Simulation summary

With HSE06 ΔSCF on r2SCAN+rVV10 geometries, we obtain for an F atom (in C4F5; bonded to C; F-C 1.37 Å; one of 3 alike) of reacted hexafluorobutadiene (split into C4F5 (on N) and F (on Si)) on amorphous Si3N4 slab terminated by NH2 (4.3 nm⁻²) and NH (4.3 nm⁻²) (coverage 0.86 per nm²) (remark: its lab check passed, but had no case like this; one small patch, and a learned potential made the glass; the surface is metastable, as it has a lower form; other products may be lower; less sure, as electrons probably drifted into a level that the hole pulls down) a core-level F 1s binding energy (from the vacuum level of the adsorbate-free surface, calibrated to one measured line) of 691.02 eV.
Calculations on an F atom (bonded to Ga and Zn of the surface) of reacted F2 (split into F (on Ga and Zn) and F (on Zn)) on bare amorphous InGaZnO4 (coverage 0.86 per nm²) with HSE06 ΔSCF on r2SCAN+rVV10 geometries (remark: its lab check passed, but had no case like this; one small patch, and a learned potential made the glass; other products may be lower) yield a core-level F 1s binding energy (from the vacuum level of the adsorbate-free surface, calibrated to one measured line) of 690.47 eV.
With r2SCAN ΔSCF on r2SCAN+rVV10 geometries, we obtain for an F atom (in ClF2; bonded to Cl; F-Cl 1.77 Å) of reacted ClF3 (split into ClF2HO (with OH from the slab, with no bond to the surface) and F (on Si)) on low-cristobalite SiO2 (101) facet terminated by single silanols at 4.9/nm² (coverage 0.61 per nm²) (remark: its lab check passed, but had no case like this; other products may be lower) a core-level F 1s binding energy (from the vacuum level of the adsorbate-free surface, calibrated to one measured line) of 689.77 eV.
With r2SCAN ΔSCF on r2SCAN+rVV10 geometries, we obtain for a surface F atom (bonded to 3 La; 0.2 Å below the surface's top heavy atom; one of 10 alike) of fluorinated hexagonal La2O3(0001), with 15.0 F per nm² (remark: its lab check passed, but had no case like this; one of several forms of this termination; the surface is metastable, as it has a lower form; a little less sure, as it converged slowly) a core-level F 1s binding energy (from the vacuum level, calibrated to one measured line) of 690.09 eV.
With PBEsol ΔSCF on r2SCAN+rVV10 geometries, we obtain for an F atom (bonded to Sn; one of 2 alike) of intact adsorbed SnF4 on hydroxylated α-Al2O3(0001) (15.3 bridging OH/nm²) (coverage 0.73 per nm²) (remark: its lab check passed, but had no case like this; at best metastable, as a reacted form is lower; a bond of the surface opens) a core-level F 1s binding energy (from the vacuum level of the adsorbate-free surface, calibrated to one measured line) of 688.19 eV.
Calculations on an F atom (bonded to 2 W of the surface) of reacted MoF6 (split into F4Mo (on W) and 2 × F (on W)) on clean (110) surface of tungsten (coverage 0.88 per nm²) with RPBE ΔSCF on r2SCAN+rVV10 geometries (remark: its lab check passed, but had no case like this; other products may be lower) yield a core-level F 1s binding energy (from the Fermi level, calibrated to one measured line) of 684.37 eV.
Calculations on an F atom (bonded to B; one of 2 alike) of intact adsorbed BF3 on Ru(0001), with a quarter layer of O in hcp hollows (2×2) (coverage 0.99 per nm²) with r2SCAN ΔSCF on r2SCAN+rVV10 geometries (remark: its lab check passed, but had no case like this) yield a core-level F 1s binding energy (from the Fermi level, calibrated to one measured line) of 685.25 eV.
Calculations on an F atom (bonded to Si of the surface; one of 2 alike) of reacted XeF2 (split into Xe (with no bond to the surface) and 2 × F (on Si)) on H-covered Si(100)-p(2×1) with all dimers doubly occupied (one H per dimer Si) (coverage 0.85 per nm²) with PBEsol ΔSCF on r2SCAN+rVV10 geometries (remark: its lab check passed, but had no case like this; other products may be lower) yield a core-level F 1s binding energy (from the vacuum level of the adsorbate-free surface, calibrated to one measured line) of 690.20 eV.
With PBEsol ΔSCF on r2SCAN+rVV10 geometries, we obtain for a surface F atom (bonded to Hf, and to In of the adsorbate; 0.1 Å above the adsorbate-free surface's top heavy atom; one of 2 alike) beside reacted InMe3 (split into C2H6In (on F) and CH3 (on Hf)) on fluorinated monoclinic HfO2(-111), with 18.3 F per nm² (coverage 0.76 per nm²) (remark: its lab check passed, but had no case like this; the surface is metastable, as it has a lower form; other products may be lower) a core-level F 1s binding energy (from the vacuum level of the adsorbate-free surface, calibrated to one measured line) of 691.91 eV.
With r2SCAN ΔSCF on r2SCAN+rVV10 geometries, we obtain for an F atom (bonded to C; one of 6 alike) of intact adsorbed hexafluoroacetylacetone (enol) on (2×2) phase of fcc-site O on Ir(111) at 1/4 ML coverage (coverage 0.98 per nm²) (remark: its lab check passed, but had no case like this; a bond of the surface opens) a core-level F 1s binding energy (from the Fermi level, calibrated to one measured line) of 686.83 eV.
Calculations on an added F atom (bonded to 1 Si at 1.58 Å; 5.8 Å into the amorphous SiO2 from the interface) at an O vacancy with added F (charge 0; spin moment 1 μB; 3.8 Å into the amorphous SiO2 from the interface) in a stack of SiO2/Si0.75Ge0.25(001) system with the in-plane lattice parameter fixed to that of Si with r2SCAN ΔSCF on HSE06 geometries (remark: atoms' shifts narrowly missed their lab check; one small model of the interface; the alloy is an ordered stand-in; the mean of any spin-split line) yield a core-level F 1s binding energy (from the valence band maximum of Si0.75Ge0.25, calibrated to one measured line) of 687.02 eV.
With r2SCAN ΔSCF on r2SCAN+rVV10 geometries, we obtain for an F atom (bonded to C; F-C 1.34 Å; one of 2 alike) of intact adsorbed hexafluorobutadiene on clean Si-Co-Si trilayer-terminated CoSi2(111) (coverage 0.91 per nm²) (remark: its lab check passed, but had no case like this; at best metastable, as a reacted form is lower) a core-level F 1s binding energy (from the Fermi level, calibrated to one measured line) of 686.42 eV.
With PBEsol ΔSCF on r2SCAN+rVV10 geometries, we obtain for a surface F atom (bonded to Al, and to Hf of the adsorbate; level with the adsorbate-free surface's top heavy atom; one of 2 alike) beside intact adsorbed HfCl4 on AlN(10-10), with one F on each top Al and one H on each top N (coverage 1.08 per nm²) (remark: its lab check passed, but had no case like this) a core-level F 1s binding energy (from the vacuum level of the adsorbate-free surface, calibrated to one measured line) of 692.18 eV.
With r2SCAN ΔSCF on HSE06 geometries, we obtain for an added F atom (bonded to 1 Zn at 2.07 Å and 1 In at 2.15 Å with an angle of 86°; 4.2 Å into the amorphous In3GaZn2O8 from the interface) at an O vacancy with added 2 F (charge 0; 6.6 Å into the amorphous In3GaZn2O8 from the interface) in a stack of Al2O3 on In3GaZn2O8 (both amorphous) (remark: atoms' shifts narrowly missed their lab check; one small model of the interface; includes a wider rearrangement of the stack) a core-level F 1s binding energy (from the valence band maximum of amorphous In3GaZn2O8, calibrated to one measured line) of 682.38 eV.
With RPBE ΔSCF on r2SCAN+rVV10 geometries, we obtain for an F atom (in F4Mo; bonded to Mo; one of 2 alike) of reacted MoF6 (split into F4Mo (on Si and Ti) and 2 × F (on Ti)) on bare C54-TiSi2(001) (coverage 0.64 per nm²) (remark: its lab check passed, but had no case like this; the thin slab distorts; the surface is metastable, as it has a lower form; other products may be lower) a core-level F 1s binding energy (from the Fermi level, calibrated to one measured line) of 683.74 eV.
Calculations on an F atom (bonded to C; one of 3 alike) of intact adsorbed CF3COOH on clean (111) surface of copper (coverage 1.14 per nm²) with RPBE ΔSCF on r2SCAN+rVV10 geometries (remark: its lab check passed, but had no case like this; the hole is probably overscreened in this small cell; a charge-transfer final state, so the main line may lie higher) yield a core-level F 1s binding energy (from the Fermi level, calibrated to one measured line) of 688.27 eV.
With RPBE ΔSCF on r2SCAN+rVV10 geometries, we obtain for an F atom (bonded to Hf, and to Ti of the surface; one of 4 alike) of intact adsorbed HfF4 on bare TiN(100) (coverage 0.86 per nm²) (remark: its lab check passed, but had no case like this) a core-level F 1s binding energy (from the Fermi level, calibrated to one measured line) of 685.70 eV.
Calculations on an F atom (bonded to Si of the surface) of reacted NF3 (split into F2N (on Ge) and F (on Si)) on Si0.5Ge0.5(100)-(2×1):H with one H per dimer atom (coverage 0.82 per nm²) with r2SCAN ΔSCF on r2SCAN+rVV10 geometries (remark: one random arrangement of the alloy; other products may be lower) yield a core-level F 1s binding energy (from the vacuum level of the adsorbate-free surface, calibrated to one measured line) of 690.31 eV.
Calculations on an F atom (in F5W; bonded to W; one of 3 alike) of reacted WF6 (split into F5W (on Al) and F (on Al)) on bare Al(111) (coverage 0.91 per nm²) with PBEsol ΔSCF on r2SCAN+rVV10 geometries (remark: its lab check passed, but had no case like this; other products may be lower) yield a core-level F 1s binding energy (from the Fermi level, calibrated to one measured line) of 684.38 eV.
Calculations on a surface F atom (bonded to 3 Mg; level with the surface's top heavy atom; one of 12 alike) of fluorinated MgO(111), with 13.1 bridging F per nm² with PBEsol ΔSCF on r2SCAN+rVV10 geometries (remark: its lab check passed, but had no case like this) yield a core-level F 1s binding energy (from the vacuum level, calibrated to one measured line) of 692.08 eV.
Calculations on an F atom (bonded to C; one of 6 alike) of gaseous (hexafluoroacetylacetonato)(vinyltrimethylsilane)copper (Cu(hfac)(vtms)) (isolated molecule) with r2SCAN ΔSCF on r2SCAN+rVV10 geometries (remark: its lab check passed, but lacked some of these elements) yield a core-level F 1s binding energy (from the vacuum level, calibrated to one measured line) of 693.86 eV, a core-level F 1s binding-energy shift (relative to F bonded to H in gaseous HF) of -0.44 eV, an initial-state part of the F 1s shift (relative to F bonded to H in gaseous HF) of 1.31 eV and a final-state (screening) part of the F 1s shift (relative to F bonded to H in gaseous HF) of -1.75 eV.
Calculations on an F atom (in F5Mo; bonded to Mo, and to Si of the surface; one of 2 alike) of reacted MoF6 (split into F4Mo (on Ni and Si) and 2 × F (on Si)) on clean (010)-oriented NiSi surface (Pnma convention, b shorter than a and c) (coverage 0.89 per nm²) with PBEsol ΔSCF on r2SCAN+rVV10 geometries (remark: its lab check passed, but had no case like this; the thin slab distorts; the surface is metastable, as it has a lower form; other products may be lower) yield a core-level F 1s binding energy (from the Fermi level, calibrated to one measured line) of 685.12 eV.
Calculations on an F atom (in F5Mo; bonded to Mo, and to Co of the surface; one of 2 alike) of the adsorbed product of the step MoF6 → MoF5* + F* on clean (0001) surface of cobalt (coverage 1.19 per nm²) with PBEsol ΔSCF on r2SCAN+rVV10 geometries (remark: its lab check passed, but had no case like this; the product may have lower forms) yield a core-level F 1s binding energy (from the Fermi level, calibrated to one measured line) of 684.02 eV.
With r2SCAN ΔSCF on r2SCAN+rVV10 geometries, we obtain for an F atom (bonded to 3 Mo of the surface) of reacted CF2 (split into CF (on Mo) and F (on Mo)) on clean (110) surface of molybdenum (coverage 0.89 per nm²) (remark: its lab check passed, but had no case like this; other products may be lower) a core-level F 1s binding energy (from the Fermi level, calibrated to one measured line) of 684.64 eV.